{"compound": "RuAl (110) surface, bare before adsorption, with 4.0 × 10¹⁴ O atoms/cm² adsorbed", "system": "surface area of 1.00 nm² per cell", "method": "rev-vdW-DF2//r²SCAN+rVV10", "remark": "r2SCAN+rVV10 missed its lab check on level shifts; r2SCAN+rVV10's magnetism here may be an artefact; this coverage is unstable against its neighbours, or a lower structure was missed", "electronic work function [eV]": 5.37, "change in surface work function compared with the surface before modification [eV]": 0.44}
{"compound": "Ir", "space_group": "Fm-3m", "system": "free-standing 0.43 nm diameter [100] nanowire, 4 atoms per repeat", "method": "PBEsol on rescaled r²SCAN geometries", "remark": "this method missed its lab check on elements' work functions", "electron work function [eV]": 4.96}
{"compound": "rhombohedral GaInO4Zn", "space_group": "R3m", "system": "Nb_Ga center, ordered cell, q = +2, no phonon-electron scattering, n_def = 1e20 cm⁻³, isotropic average", "method": "PBEsol (partly with r²SCAN force constants) + T-matrix and Boltzmann transport", "remark": "the same calculation in r2SCAN missed its lab check on dopants that give free carriers; the defect's scattering is probably a little low; the real, disordered material conducts heat much less well", "lattice thermal conductivity at 300 K with a boundary scattering length of 20 nm [W/(m·K)]": 4.86, "lattice thermal conductivity at 300 K with a boundary scattering length of 100 nm [W/(m·K)]": 8.51, "lattice thermal conductivity at 300 K with a boundary scattering length of 1000 nm [W/(m·K)]": 14.6}
{"compound": "orthorhombic PtSi", "space_group": "Pnma", "system": "r2SCAN structure, axes b < a < c", "method": "GGA-PBEsol", "remark": "the lattice has imaginary phonons at 295 K in one or more functionals", "product of bulk resistivity and electron mean free path for current along a, with constant mean free path [×10⁻¹⁶ Ω m²]": 15.8, "(ρ₀λ)_b, constant mean free path [×10⁻¹⁶ Ω m²]": 16.9, "ρλ along the c axis at constant λ [×10⁻¹⁶ Ω m²]": 18.8, "resistivity-mean free path product ρλ in the constant-λ approximation (from the orientationally averaged conductivity) [×10⁻¹⁶ Ω m²]": 17.1}
{"compound": "cubic Ni2SnTi", "space_group": "Fm-3m", "system": "r2SCAN-optimized geometry", "method": "HSE06 hybrid DFT", "remark": "the lattice has imaginary phonons at 295 K in one or more functionals", "⟨v_F⟩ [×10⁵ m/s]": 5.12}
{"compound": "gas-phase dissociative electron attachment e⁻ + GaMeCl2 → GaCl2 + CH3⁻", "method": "r²SCAN-D4//ωB97X-D3(BJ)", "remark": "not checked against measurements", "0 K thermochemical threshold energy [eV]": 3.10}
{"compound": "Si cluster model SiH(SiH3)2-H undergoing Si-H oxidation by aqueous ClO⁻", "system": "microsolvated by 3 additional waters, etchant at 1 mol L⁻¹, alternative to the lowest-energy path found, oxidation in a single step", "method": "r²SCAN-D4/SMD//B3LYP-D4", "remark": "this method missed its lab check", "Gibbs energy of activation at 25 °C taken as the largest increase from the reactants or any preceding minimum [kJ/mol]": 48.6}
{"compound": "β-Si3N4(0001) slab with coverages of 6.0 nm⁻² for Si-H and 6.0 nm⁻² for NH", "system": "aniline adsorbed, A = 1.50 nm² per cell", "method": "transition-state theory on ωB97M-V//r²SCAN+rVV10", "remark": "not checked against measurements", "Arrhenius E_des for intact molecular desorption at 250 °C [eV]": 0.59, "log10 of the molecular desorption rate constant in s⁻¹ at 150 °C": 9.8, "log10 of the molecular desorption rate constant in s⁻¹ at 250 °C": 11.2, "log10 of the molecular desorption rate constant in s⁻¹ at 350 °C": 12.1, "log10 of the molecular desorption rate constant in s⁻¹ at 450 °C": 12.7}
{"compound": "amorphous HfO2 with 6.7 OH per 100 Å² of surface", "system": "reaction Hf(NMe2)4 → HfC8H24N4(H)* (in which the surface's O-H bond parts, with what it took from the surface in brackets; Hf(NMe2)4 = tetrakis(dimethylamido)hafnium) at a full inhibitor layer of 3-hexyne (bound by hexyne + H* → C6H11*; 2.5 per nm²), A = 1.19 nm² per cell", "method": "HSE06-D3(BJ)//r²SCAN+rVV10", "remark": "not checked against measurements; one patch of a glass that a learned potential made", "transition-state level, with the zero of energy at the separated reactants [eV]": 0.43, "E_a from the adsorbed state [eV]": 1.21, "ΔE_TS = E_TS(with inhibitor) − E_TS(without inhibitor), best site on each surface [eV]": 2.90}
{"compound": "H/Si(110) surface, H-covered everywhere but the reaction site", "system": "reaction NH3(g) → NH2* + H* (dissociative adsorption) at two top atoms that surface each other across a trough (bare Si and bare Si), A = 1.25 nm² per surface cell", "method": "transition-state theory on HSE06-D3(BJ)//r²SCAN+rVV10", "remark": "r2SCAN+rVV10 missed its lab check on barriers", "log10(k/s⁻¹) from the adsorbed state at 400 °C": 11.8, "log10(k/s⁻¹) from the adsorbed state at 600 °C": 12.1, "log10(k/s⁻¹) from the adsorbed state at 800 °C": 12.3, "log10(k/s⁻¹) from the adsorbed state at 1000 °C": 12.4}
{"compound": "α-quartz O2Si", "system": "Cu_i center, charge +2, spin 1/2, about C1 symmetry, nucleus: O with 2 Si at 1.65 to 1.67 Å and 1 Cu at 2.26 Å, 2.26 Å from the atom with the most spin", "method": "DD-PBE0 on HSE06 geometries", "a_iso(¹⁷O) [MHz]": -17.6, "¹⁷O axial hyperfine parameter b with A∥ = a + 2b [MHz]": -4.91, "Voronoi atomic spin population ρ [electrons]": 0.022}
{"compound": "non-crystalline In-Zn oxide of metal composition In:Zn = 5:1", "system": "In atom (with a share of the trapped electrons; neighbours O at 2.13, 2.23 and 2.39 Å; nearest metal In at 2.99 Å; 3.69 Å from the defect) at interstitial H (charge -1; as a hydroxyl; nearest metals Zn at 2.1 Å, In at 2.5 Å, In at 2.5 Å, In at 2.6 Å and In at 3.2 Å)", "method": "HSE06 on r²SCAN geometries", "remark": "such values missed their lab check, which had only other elements; a learned potential made the glass; it may ionize in a larger cell; metals trap two of the electrons, and in HSE06 such forms are almost never as stable as charge +1", "¹¹⁵In C_Q [MHz]": 316, "asymmetry parameter of the nuclear quadrupole interaction": 0.67}
{"compound": "MoO2Cl2 adsorbed on unsupported graphene", "system": "undissociated, 0.77 molecules/nm²", "method": "r²SCAN+rVV10", "net Bader charge of the adsorbate [e]": -0.04, "ΔΦ [eV]": 0.59}
{"compound": "a-SiO2-coated a-InGaZnO4", "system": "O atom (bonded to 1 Si at 1.58 Å and 1 In at 1.98 Å with an angle of 141°; 2.1 Å into the amorphous SiO2 from the interface) in a stack", "method": "HSE06 hybrid DFT", "remark": "one small model of the interface", "ground-state O partial charge from intrinsic atomic orbitals [e]": -0.91}
{"compound": "gas-phase reaction Si(CH3)3(N(CH3)2) + SiF(OSiH3)3 → SiF(CH3)3 + Si(OSiH3)3(N(CH3)2)", "system": "second reactant: a molecular model of a fluoride; surface modeled: silica", "method": "ωB97X-D3(BJ)", "entropy change of the reaction at 298 K and 1 bar [J/(mol K)]": -0.4, "zero-point energy difference (products minus reactants) [kJ/mol]": -0.2}
{"compound": "dissociation of adsorbed NbBr4 into NbBr3* and Br* on Si-terminated NbSi2(10-12)", "method": "rev-vdW-DF2", "remark": "this method missed its lab check", "activation barrier relative to the adsorbed reactant [eV]": 0.13}